free pair of neutral aluminum and argon atoms, state: lowest found, ratio: interaction energy / unscreened nuclear repulsion energy by scalar-relativistic r²SCAN (remark: not checked against measurements) -> screening function φ(0.125 Å) 0.434, screening function φ(0.15 Å) 0.381, screening function φ(0.2 Å) 0.294, screening function φ(0.25 Å) 0.231, screening function φ(0.3 Å) 0.188, screening function φ(0.35 Å) 0.158
free pair of neutral germanium and ruthenium atoms, state: lowest found, ratio: interaction energy / unscreened nuclear repulsion energy by scalar-relativistic r²SCAN (remark: not checked against measurements) -> screening function φ(1.3 Å) 0.00232, screening function φ(1.4 Å) 0.00147, screening function φ(1.5 Å) 0.000878, screening function φ(1.6 Å) 0.000437, screening function φ(1.8 Å) -8.14e-05, screening function φ(2 Å) -0.000311
free pair of neutral bromine and osmium atoms, state: lowest found, ratio: interaction energy / unscreened nuclear repulsion energy by scalar-relativistic r²SCAN (remark: not checked against measurements) -> screening function φ(0.35 Å) 0.0829, screening function φ(0.4 Å) 0.0649, screening function φ(0.45 Å) 0.0516, screening function φ(0.5 Å) 0.0409, screening function φ(0.6 Å) 0.0257, screening function φ(0.7 Å) 0.0168
free pair of neutral silicon and potassium atoms, state: lowest found, ratio: interaction energy / unscreened nuclear repulsion energy by scalar-relativistic r²SCAN (remark: not checked against measurements) -> screening function φ(0.45 Å) 0.104, screening function φ(0.5 Å) 0.0858, screening function φ(0.6 Å) 0.0614, screening function φ(0.7 Å) 0.0465, screening function φ(0.8 Å) 0.0366, screening function φ(0.9 Å) 0.0286
free pair of neutral zirconium and cadmium atoms, state: lowest found, ratio: interaction energy / unscreened nuclear repulsion energy by scalar-relativistic r²SCAN (remark: not checked against measurements; r2SCAN's free Zr atom has a configuration that isn't the lowest in CCSD(T)) -> screening function φ(1.1 Å) 0.00552, screening function φ(1.2 Å) 0.00399, screening function φ(1.3 Å) 0.00290, screening function φ(1.4 Å) 0.00213, screening function φ(1.5 Å) 0.00157, screening function φ(1.6 Å) 0.00115
free pair of neutral nickel and palladium atoms, state: lowest found, ratio: interaction energy / unscreened nuclear repulsion energy by scalar-relativistic r²SCAN (remark: not checked against measurements) -> screening function φ(1.3 Å) 0.00202, screening function φ(1.4 Å) 0.00128, screening function φ(1.5 Å) 0.000769, screening function φ(1.6 Å) 0.000404, screening function φ(1.8 Å) -1.76e-05, screening function φ(2 Å) -0.000206
an isolated pair of neutral Sb and Bi atoms, lowest electronic state found, the interaction energy over the bare nuclei's repulsion by scalar-relativistic r²SCAN (remark: not checked against measurements) -> screening function φ(0.4 Å) 0.0597, screening function φ(0.45 Å) 0.0472, screening function φ(0.5 Å) 0.0383, screening function φ(0.6 Å) 0.0259, screening function φ(0.7 Å) 0.0177, screening function φ(0.8 Å) 0.0123
free pair of neutral lutetium and platinum atoms, state: lowest found, ratio: interaction energy / unscreened nuclear repulsion energy by scalar-relativistic r²SCAN (remark: not checked against measurements) -> screening function φ(1 Å) 0.00345
an isolated pair of neutral He and Br atoms, lowest electronic state found, the interaction energy over the bare nuclei's repulsion by scalar-relativistic r²SCAN (remark: not checked against measurements) -> screening function φ(0.07 Å) 0.587, screening function φ(0.1 Å) 0.491, screening function φ(0.125 Å) 0.428, screening function φ(0.15 Å) 0.373, screening function φ(0.2 Å) 0.284, screening function φ(0.25 Å) 0.221
free pair of neutral helium and barium atoms, state: lowest found, ratio: interaction energy / unscreened nuclear repulsion energy by scalar-relativistic r²SCAN (remark: not checked against measurements) -> screening function φ(0.1 Å) 0.463, screening function φ(0.125 Å) 0.401, screening function φ(0.15 Å) 0.353, screening function φ(0.2 Å) 0.280, screening function φ(0.25 Å) 0.224, screening function φ(0.3 Å) 0.179
free pair of neutral helium and vanadium atoms, state: lowest found, ratio: interaction energy / unscreened nuclear repulsion energy by scalar-relativistic r²SCAN (remark: not checked against measurements; r2SCAN's free V atom has a configuration that isn't the lowest in CCSD(T)) -> screening function φ(1 Å) 0.0193, screening function φ(1.1 Å) 0.0133, screening function φ(1.2 Å) 0.00889, screening function φ(1.3 Å) 0.00586, screening function φ(1.4 Å) 0.00382, screening function φ(1.5 Å) 0.00249
an isolated pair of neutral Ne and Ru atoms, lowest electronic state found, the interaction energy over the bare nuclei's repulsion by scalar-relativistic r²SCAN (remark: not checked against measurements) -> screening function φ(0.5 Å) 0.0693, screening function φ(0.6 Å) 0.0452, screening function φ(0.7 Å) 0.0302, screening function φ(0.8 Å) 0.0211, screening function φ(0.9 Å) 0.0152, screening function φ(1 Å) 0.0109
isolated neutral Be–Be diatomic system, state: lowest found, ratio: interaction energy / unscreened nuclear repulsion energy by scalar-relativistic r²SCAN (remark: not checked against measurements) -> screening function φ(2 Å) -0.00286, screening function φ(2.2 Å) -0.00503
isolated neutral Co–Co diatomic system, state: lowest found, ratio: interaction energy / unscreened nuclear repulsion energy by scalar-relativistic r²SCAN (remark: not checked against measurements; r2SCAN's free Co atom has a configuration that isn't the lowest in CCSD(T)) -> screening function φ(0.8 Å) 0.0141, screening function φ(0.9 Å) 0.00926, screening function φ(1 Å) 0.00604, screening function φ(1.1 Å) 0.00384, screening function φ(1.2 Å) 0.00240, screening function φ(1.3 Å) 0.00144
free pair of neutral nitrogen and palladium atoms, state: lowest found, ratio: interaction energy / unscreened nuclear repulsion energy by scalar-relativistic r²SCAN (remark: not checked against measurements) -> screening function φ(1.6 Å) -0.000733
an isolated pair of neutral Xe and Ba atoms, lowest electronic state found, the interaction energy over the bare nuclei's repulsion by scalar-relativistic r²SCAN (remark: not checked against measurements) -> screening function φ(1.4 Å) 0.00305, screening function φ(1.5 Å) 0.00240, screening function φ(1.6 Å) 0.00190, screening function φ(1.8 Å) 0.00116, screening function φ(2 Å) 0.000692, screening function φ(2.2 Å) 0.000408
an isolated pair of neutral B and S atoms, lowest electronic state found, the interaction energy over the bare nuclei's repulsion by scalar-relativistic r²SCAN (remark: not checked against measurements) -> screening function φ(0.7 Å) 0.0554, screening function φ(0.8 Å) 0.0406, screening function φ(0.9 Å) 0.0276, screening function φ(1 Å) 0.0165, screening function φ(1.1 Å) 0.00784, screening function φ(1.2 Å) 0.00149
free pair of neutral lithium and barium atoms, state: lowest found, ratio: interaction energy / unscreened nuclear repulsion energy by scalar-relativistic r²SCAN (remark: not checked against measurements) -> screening function φ(1.4 Å) 0.00682, screening function φ(1.5 Å) 0.00514, screening function φ(1.6 Å) 0.00386, screening function φ(1.8 Å) 0.00220, screening function φ(2 Å) 0.00128, screening function φ(2.2 Å) 0.000748
free pair of neutral phosphorus and tellurium atoms, state: lowest found, ratio: interaction energy / unscreened nuclear repulsion energy by scalar-relativistic r²SCAN (remark: not checked against measurements) -> screening function φ(0.25 Å) 0.184, screening function φ(0.3 Å) 0.147, screening function φ(0.35 Å) 0.118, screening function φ(0.4 Å) 0.0950, screening function φ(0.45 Å) 0.0774, screening function φ(0.5 Å) 0.0641
free pair of neutral helium and arsenic atoms, state: lowest found, ratio: interaction energy / unscreened nuclear repulsion energy by scalar-relativistic r²SCAN (remark: not checked against measurements) -> screening function φ(0.3 Å) 0.175, screening function φ(0.35 Å) 0.142, screening function φ(0.4 Å) 0.117, screening function φ(0.45 Å) 0.0990, screening function φ(0.5 Å) 0.0839, screening function φ(0.6 Å) 0.0598
free pair of neutral carbon and lead atoms, state: lowest found, ratio: interaction energy / unscreened nuclear repulsion energy by scalar-relativistic r²SCAN (remark: not checked against measurements; lacks spin-orbit coupling, which matters here) -> screening function φ(1.4 Å) 0.00140, screening function φ(1.5 Å) 0.000671, screening function φ(1.6 Å) 0.000176, screening function φ(1.8 Å) -0.000511, screening function φ(2 Å) -0.000826
free pair of neutral palladium and cadmium atoms, state: lowest found, ratio: interaction energy / unscreened nuclear repulsion energy by scalar-relativistic r²SCAN (remark: not checked against measurements) -> screening function φ(1.4 Å) 0.00192, screening function φ(1.5 Å) 0.00131, screening function φ(1.6 Å) 0.000866, screening function φ(1.8 Å) 0.000331, screening function φ(2 Å) 7.19e-05, screening function φ(2.2 Å) -4.48e-05
an isolated pair of neutral Nb atoms, lowest electronic state found, the interaction energy over the bare nuclei's repulsion by scalar-relativistic r²SCAN (remark: not checked against measurements) -> screening function φ(1.3 Å) 0.00199, screening function φ(1.4 Å) 0.00116, screening function φ(1.5 Å) 0.000592, screening function φ(1.6 Å) 0.000223, screening function φ(1.8 Å) -0.000166, screening function φ(2 Å) -0.000284
free pair of neutral cobalt and lanthanum atoms, state: lowest found, ratio: interaction energy / unscreened nuclear repulsion energy by scalar-relativistic r²SCAN (remark: not checked against measurements) -> screening function φ(0.3 Å) 0.125, screening function φ(0.35 Å) 0.0974, screening function φ(0.4 Å) 0.0779, screening function φ(0.45 Å) 0.0617, screening function φ(0.5 Å) 0.0488, screening function φ(0.6 Å) 0.0317